[r2SCAN+rVV10] Ni3Ga2In (P4/mmm, No. 123): density of states within about 0.4 eV of the Fermi level = 0.404 states/eV per atom
[r2SCAN] Zr4C3P (Pm-3m, No. 221): longitudinal speed of sound in a polycrystal = 7.960 km/s, transverse speed of sound in a polycrystal = 4.837 km/s, elastic Debye temperature = 652.6 K
[LDA] ZrTaSi2 (P21/m, No. 11): calculated band gap = 0.00 eV
[HSE06+D3(BJ)] Sn2Pt2S4Te3Se (Cm): calculated band gap = 0.86 eV